Computed values

* Sr4IrPd in C2/c, (001) surface, 12.8 Å film: r²SCAN density of states within about 0.2 eV of the Fermi level 0.547 states/eV per atom
* MnFeGa12 in Amm2, Si substituting for Ga (next to 1 Fe and 10 Ga), 1 in 24: HSE06 (remark: doubtful: it includes the strain energy of another functional's geometry) substitution energy 0.67 eV
* (101̄0)-oriented ZrCu₂Ga surface in P6₃/mmc, 3.6 Å thick film: PET-OMat-S (machine-learned potential) surface energy 1.89 J/m2
* TiMoGe₂Si₂ in F222: PET-OMAD-S (machine-learned potential) bulk modulus 154 GPa
* ordered Hf₀.₅Ti₁.₅P in I4mm: SCAN+rVV10 (remark: doubtful: it includes the strain energy of another functional's geometry) energy of formation -1.17 eV/atom
* Co₂PtNi₂ in R3̄m: r²SCAN calculated band gap 0.00 eV
* Lu2ScAlO6 in R3, Hf substituting for Sc, 1 in 4: HSE06 calculated widest gap near the Fermi level 4.146 eV, calculated gap between filled and empty levels 1.362 eV, net spin moment of the cell 1 μB, largest spin moment on one atom 0.097 μB
* WSnS₂Te₂ in Cm, sheet, 2 layers thick: r2SCAN+rVV10 (remark: doubtful) work function 5.43 eV
* AmO₂ in Fm3̄m, V_Am (q = 0), Am-rich environment, 24 atoms per supercell: PBEsol defect formation energy 9.80 eV
* Co₂AlSi₂ in P3̄m1, Pt_Al, 1 of 6 replaced: SCAN+rVV10 (remark: doubtful: it includes the strain energy of another functional's geometry) substitution energy 1.56 eV
* ZrSiO₄ in I4₁/amd, Ce_Zr, 1 of 6 replaced: r²SCAN lattice constant a 6.687 Å, lattice constant c 6.025 Å, mean distance from the doped site to its 8 nearest neighbours 2.306 Å, change in volume per atom 2.552 %
* (100)-oriented ordered In₀.₄Al₀.₆N surface in C2, 10.9 Å thick film: r2SCAN+D3(BJ) electron affinity 3.38 eV
* Nb₉Bi₂S₁₆ in Cm, near pair: rVV10 density of states within about 0.4 eV of the Fermi level 0.513 states/eV per atom, interaction energy of the pair (negative for attraction) 0.102 eV
* AgInGeO4 in I-4, neutral Ge vacancy, 28-atom cell: r²SCAN mean outward shift of the defect site's first shell of neighbours 0.163 Å, largest shift of a host atom 0.949 Å
* Nb₂Zr₂B₃ in C2/m: optB88-vdW volume 15.0 Å³/atom
* NiAu₂In, (100) film, t_film ≈ 8 Å, surface ∥ parent {110}_tet, Al replacing the outermost In: vdW-DF-C09 work function 4.75 eV
* Sr₃Pt₈Zn in Cm, V_Pt (q = 0) (site 2 of 4), supercell size: 36 atoms: r²SCAN density of states within about 0.4 eV of the Fermi level 0.468 states/eV per atom
* CrAl₂ in Cmcm: r2SCAN+rVV10 density of states within about 0.4 eV of the Fermi level 0.316 states/eV per atom, largest spin moment on one atom 2.401 μB
* (100)-oriented Cs₂VF₄ surface in I4/mmm, 4.2 Å thick film: r²SCAN (remark: not the ground state) largest spin moment on one atom 2.373 μB
* ordered Ge₀.₂Si₀.₈O₂ in F222, V_O (q = 0) (site 2 of 3), 30-atom simulation cell, with respect to the elemental phases: r²SCAN (remark: doubtful: two programs disagree under PBEsol) defect formation energy 6.09 eV
* ordered Sc₀.₂₅Ga₀.₂₅Al₀.₅N in Pm: LDA (remark: doubtful: it includes the strain energy of another functional's geometry) energy of formation -1.47 eV/atom
* Hf₄SnC₂Bi in P6̄m2: r2SCAN+rVV10 (remark: doubtful) density of states within about 0.4 eV of the Fermi level 0.368 states/eV per atom
* SrGe₂I₆ in C2/m, sheet, 2 layers thick: HSE12 calculated band gap 3.26 eV
* (100)-oriented Ba₂CdAsBi surface in Cmc2₁, 4.7 Å thick film: r²SCAN ionization energy 2.45 eV